First-principles data

amorphous InGaZnO4 (a-InGaZnO4), In atom (neighbours O at 2.07, 2.11, 2.25, 2.26, 2.27 and 2.29 Å; nearest metal Zn at 3.09 Å; 3.21 Å from the defect) at interstitial H (charge +1; as a hydroxyl; nearest metals Zn at 2.5 Å, In at 2.6 Å, Ga at 3.0 Å, In at 3.0 Å and In at 3.2 Å); HSE06 ΔSCF on r2SCAN geometries (remark: not checked against measurements; a learned potential made the glass; includes a lasting rearrangement of the glass; without the cell's charged background, about 0.2 eV higher per unit of positive charge); core-electron binding energy shift ΔCEBE of In 3d from the In mean in the defect-free film 0.01 eV
amorphous 4:1:1 indium-gallium-zinc oxide, In atom (with a share of the trapped electrons; neighbours O at 2.08, 2.15 and 2.16 Å; nearest metal Zn at 2.74 Å; 1.78 Å from the defect) at an O vacancy holding one H (charge -1; as H on metal; the missing O was bonded to 1 In and 2 Ga; nearest metals Zn at 1.7 Å, In at 1.8 Å, In at 2.3 Å, In at 2.4 Å and Ga at 3.5 Å); r2SCAN ΔSCF (remark: not checked against measurements; a learned potential made the glass; metals trap two of the electrons, and in HSE06 such forms are almost never as stable as charge +1; without the cell's charged background, about 0.2 eV higher per unit of positive charge); core-electron binding energy shift ΔCEBE of In 3d from the In mean in the defect-free film 0.05 eV
amorphous 3:1:2 indium-gallium-zinc oxide, In atom (with a share of the trapped electrons; neighbours O at 2.10, 2.12, 2.13 and 2.42 Å; nearest metal In at 2.67 Å; 2.7 Å from the defect) at interstitial H (charge -1; as a hydroxyl; nearest metals Zn at 2.5 Å, Ga at 2.6 Å, Zn at 2.6 Å, Zn at 2.6 Å and In at 2.7 Å); HSE06 ΔSCF on r2SCAN geometries (remark: not checked against measurements; a learned potential made the glass; it may ionize in a larger cell; metals trap two of the electrons, and in HSE06 such forms are almost never as stable as charge +1; includes a lasting rearrangement of the glass; without the cell's charged background, about 0.2 eV higher per unit of positive charge); core-electron binding energy shift ΔCEBE of In 3d from the In mean in the defect-free film -0.15 eV
amorphous In2O3, In atom (with a share of the trapped electrons; neighbours O at 2.09, 2.14, 2.14 and 2.47 Å; nearest metal In at 3.04 Å; 4.18 Å from the defect) at interstitial H (charge -1; as a hydroxyl; nearest metals In at 2.3 Å, In at 2.6 Å, In at 2.7 Å, In at 2.8 Å and In at 3.0 Å); HSE06 ΔSCF on r2SCAN geometries (remark: not checked against measurements; a learned potential made the glass; it may ionize in a larger cell; metals trap two of the electrons, and in HSE06 such forms are almost never as stable as charge +1; includes a lasting rearrangement of the glass; without the cell's charged background, about 0.2 eV higher per unit of positive charge); core-electron binding energy shift ΔCEBE of In 3d from the In mean in the defect-free film -0.45 eV